Computed values

Pt3ZnO6 in Cmmm, +1.5% uniaxial strain along [100], other dimensions held
functional: PET-OMat-S (machine-learned potential)
E(ε) − E(0): 2.562 meV/atom
uniaxial stress σ (positive in tension): 4.593 GPa

tetragonal EuPdAgAs2 in P4/nmm, #129
functional: MACE-MPA-0 (machine-learned potential)
mean atomic volume: 21.1 A^3/atom

hexagonal Ba3FeN3 in P6_3/m, #176, -4.5% biaxial strain parallel to (0001)
functional: DFT (PBEsol)
net magnetic moment μ: 0.00 Bohr magnetons per atom

monoclinic Li2Ti2MnO7 in P2_1/m, #11
functional: PBE+U
max. atomic spin moment ms: 3.040 μB

Hg2SbBr in P3m1, on the lattice of Hg2BiBr
functional: DFT (PBE)
electronic DOS in a window of about ±0.2 eV centered on the Fermi energy: 0.358 states/eV per atom
average vF: 6.404 10⁵ m/s

tetragonal ZrPb3 in I4/mmm, #139
functional: SevenNet-l3i5 (machine-learned potential)
mean atomic volume: 27.5 A^3/atom

monoclinic Pt3Ga2Sn2 in Cm, #8
functional: r2SCAN+rVV10
computed VBM–CBM gap: 0.00 eV

PbCl2-type barium diiodide
functional: PBEsol+D3(BJ)
computed direct gap Eg,dir: 2.940 eV

ordered Hf0.5Zr0.5S2, atomically thin sheet, biaxial in-plane strain ε = +3%
functional: hybrid DFT (HSE06)
computed VBM–CBM gap: 2.30 eV

niobium(IV) sulfide (NbS2), atomically thin sheet, biaxial in-plane strain ε = +2%
functional: DFT (PBE)
lowest zone-center optical phonon frequency (negative if imaginary): 193.6 1/cm

LaIr3 in R-3m, at 8 GPa
functional: DFT (LDA)
mean atomic volume: 17.3 A^3/atom

tetragonal Ga2AlAs3 in I-4m2, #119, +2% biaxial strain parallel to (001)
functional: DFT (r2SCAN)
mean atomic volume: 23.4 A^3/atom

Al2PAs in R3m, -1.2% biaxial strain in the (0001) plane
functional: GFN1-xTB (tight binding)
remark: without LO-TO splitting
maximum zone-center phonon frequency (no LO-TO splitting): 401 1/cm

monoclinic TiSi3O8 in C2/m, #12, +2.25% biaxial strain parallel to (010)
functional: rigid-ion Morse (force field)
E(ε) − E(0): 9.975 meV/atom
avg. in-plane stress (+ = tension): 7.581 GPa

LiGdSe2 in R-3m
functional: DFT (PBEsol)
mean atomic volume: 22.7 A^3/atom

Mo2Re2S5Se3 in Cm, +3.6% biaxial strain in the (100) plane
functional: PBE+D3(BJ)
mean atomic volume: 18.8 A^3/atom

In2AlPSb2 in I-4m2
functional: DFT (PBEsol)
Debye temperature derived from elastic moduli: 247.3 K

trigonal MgZn2O3 in P3m1, #156, external pressure of 12 GPa
functional: DFT (PBEsol)
cell length a: 3.154 angstrom
c-axis length: 7.662 angstrom
crystal density: 5.109 g cm⁻³
mean nearest-neighbour distance: 1.922 angstrom
shortest center-to-vertex distance in the Mg coordination polyhedron: 1.914 angstrom
longest Mg bond length in the first coordination shell: 1.923 angstrom

NaGaBiI in P63mc
functional: PET-OMAD-S (machine-learned potential)
mean atomic volume: 41.5 A^3/atom

orthorhombic Ba3Ti2SnO9 in Cmmm, #65, external pressure of 10 GPa
functional: DFT (LDA)
remark: doubtful
electron effective mass: 1.20 m₀

orthorhombic Zn3SSe2 in Cmc2_1, #36, (100) in-plane biaxial strain of -4.5%, no out-of-plane cell relaxation
functional: HSE06@PBE
computed direct gap Eg,dir: 3.099 eV

orthorhombic PbTiO2S in Pmm2, #25
functional: DFT (PBE)
remark: doubtful: it relaxed to a cell whose proportions differ from the given one's by over 8%
mean atomic volume: 17.2 A^3/atom

monoclinic Rb2FeAs2O7 in Cc, #9
functional: DFT (r2SCAN)
net magnetic moment μ: 0.00 Bohr magnetons per atom

trigonal ordered In0.5Al0.5Sb in P3m1, #156, -0.5% biaxial strain parallel to (0001)
functional: WC
directional harmonic mean hole mass ⟨1/mh*⟩⁻¹: 0.091 m₀